When cubic Ba3IrO6 (No. 225) is calculated with r²SCAN-L, the net moment is 0.3 μB/atom.
We ran DFT (LDA) on trigonal VTi3S4Te4 (No. 156) (using the VSn3S4Te4 cell parameters) and found that its net moment is 0.1 μB/atom.
We ran DFT-PBEsol on FeTi2S4 (F-43m) (+1.5% biaxial strain in the (111) plane) and found that its net moment is 0.0 μB/atom.
We ran BEEF-vdW on orthorhombic Sc3HfCo4 (No. 47) ((001) plane strained biaxially by +0.75%) and found that its net moment is 0.2 μB/atom.